Simulation summary

Task: estimate the AMSET (on r²SCAN's bands) result for ScGaO3 in C2/m (wavelength: 193, thickness: 2000, diameter: 50, bias: 3, gap: HSE06, bands: semilocal).
Answer: mobility of electrons in the photodiode 112.1 cm²/(V s) and mobility of holes in the photodiode 4.4 cm²/(V s)

Task: estimate the AMSET (on HSE06's bands) result for SrYAgS3 in Cmcm (wavelength: 980, thickness: 1000, diameter: 20, bias: 1, gap: HSE06, bands: hse06).
Answer: mobility of electrons in the photodiode 16.9 cm²/(V s) and mobility of holes in the photodiode 10.8 cm²/(V s)

Q: What does AMSET (on HSE06's bands) give for ZnIn2Te4 (zinc indium telluride) in P2/m?
A: The mobility of electrons in the photodiode is 48.4 cm²/(V s) and the mobility of holes in the photodiode is 38.8 cm²/(V s).

Q: What does AMSET (on r²SCAN's bands) give for AgZn2BO4 in I-42m?
A: The mobility of electrons in the photodiode is 145.6 cm²/(V s) and the mobility of holes in the photodiode is 9.3 cm²/(V s).

Q: What does AMSET (on r²SCAN's bands) give for BiSbTeSe2 in R3m?
A: The mobility of electrons in the photodiode is 136.4 cm²/(V s) and the mobility of holes in the photodiode is 61.8 cm²/(V s).

Task: estimate the AMSET (on r²SCAN's bands) result for AgCdAlTe3 in C222 (wavelength: 355, thickness: 2000, diameter: 50, bias: 3, gap: HSE06, bands: semilocal).
Answer: mobility of electrons in the photodiode 496.4 cm²/(V s) and mobility of holes in the photodiode 56.8 cm²/(V s)

Q: What does AMSET (on r²SCAN's bands) give for Dy9B5S21 in R3?
A: The mobility of electrons in the photodiode is 5.0 cm²/(V s) and the mobility of holes in the photodiode is 2.9 cm²/(V s).

Task: estimate the AMSET (on r²SCAN's bands) result for LaBiO3 in R3c.
Answer: mobility of electrons in the photodiode 6.2 cm²/(V s) and mobility of holes in the photodiode 1.4 cm²/(V s)

Q: What does AMSET (on r²SCAN's bands) give for Sr2ThO4 in Pbam?
A: The mobility of electrons in the photodiode is 30.9 cm²/(V s) and the mobility of holes in the photodiode is 4.4 cm²/(V s).

Task: estimate the AMSET (on r²SCAN's bands) result for spinel cadmium indate.
Answer: mobility of electrons in the photodiode 312.0 cm²/(V s) and mobility of holes in the photodiode 9.6 cm²/(V s)

Task: estimate the AMSET (on HSE06's bands) result for Ag2In2TeS3 in C2.
Answer: mobility of electrons in the photodiode 384.3 cm²/(V s) and mobility of holes in the photodiode 34.8 cm²/(V s)

Task: estimate the AMSET (on HSE06's bands) result for Cd4ZnSe5 in R3m.
Answer: mobility of electrons in the photodiode 393.2 cm²/(V s) and mobility of holes in the photodiode 37.9 cm²/(V s)